- one sulfur atom adsorbed on a 1T-phase PtS2 monolayer: r²SCAN+rVV10 (remark: the program warned about an electronic state) nearest-neighbour distance to S at the saddle point for the most facile hop 2.16 Å, height above the topmost atom of the clean surface at the saddle point of the lowest-barrier hop 1.62 Å, Bader charge at the transition state for the most favourable hop -0.06 e, adatom spin moment magnitude (Hirshfeld) at the lowest-barrier hopping saddle point 0.00 μ_B
- one palladium atom adsorbed on a 1T-phase SnS2 monolayer: r²SCAN+rVV10 shortest adatom–S bond length at the global-minimum site 2.33 Å, adsorption height at the most stable site, measured from the clean surface's topmost atom 0.22 Å, Bader charge in the most favourable adsorption site 0.08 e, size of the adatom's Hirshfeld spin moment at its lowest-energy binding site 0.00 μ_B
- single V adatom on a WS2 monolayer: r²SCAN+rVV10 nearest-neighbour distance to S at the saddle point for the most facile hop 2.37 Å, height above the topmost atom of the clean surface at the saddle point of the lowest-barrier hop 1.69 Å, Bader charge at the transition state for the most favourable hop 0.72 e, adatom spin moment magnitude (Hirshfeld) at the lowest-barrier hopping saddle point 3.77 μ_B